[PBE+D3] orthorhombic CdSeO4 [Cmcm] (remark: doubtful: it includes the strain energy of another functional's geometry): formation energy = -0.91 eV per atom; vs experiment: CdSeO4 (phase not stated): formation enthalpy -151.3 kcal/mol, or -1.094 eV/atom (298 K)
[DFT-PBEsol] monoclinic Ge4SnSiN8 [Pm]: formation energy = -0.31 eV per atom
[PET-MAD-S 1.6 (machine-learned potential)] monoclinic Ga2Al3As5 [Cm]: formation energy = -0.55 eV per atom
[DFT-PBE] In2AlN3 [Cmc21]: formation energy = -0.33 eV per atom
[MACE-MPA-0 (machine-learned potential)] monoclinic Ta3HfNbC5 [Cm]: formation energy = -0.25 eV per atom
[DFT-PBEsol] monoclinic KAg3Se2 [C2/m]: formation energy = -0.39 eV per atom
[DFT (r2SCAN)] InGaTeSe, 2D sheet: formation energy = -0.52 eV per atom
[PET-MAD-S 1.6 (machine-learned potential)] hexagonal ZrMoN2 [P-6m2]: formation energy = -1.04 eV per atom
[DFT-PBEsol] monoclinic Nb2Pt2SSe7 [Pm] (remark: doubtful: it includes the strain energy of another functional's geometry): formation energy = -0.56 eV per atom
[PET-OMat-S (machine-learned potential)] L12 LaPd3: formation energy = -0.81 eV per atom
[PBE+D3(BJ)] monoclinic W2Mo2S5Te3 [Cm]: formation energy = -0.64 eV per atom
[SevenNet-l3i5 (machine-learned potential)] orthorhombic Mo2CoNi [Pmmm]: formation energy = 0.05 eV per atom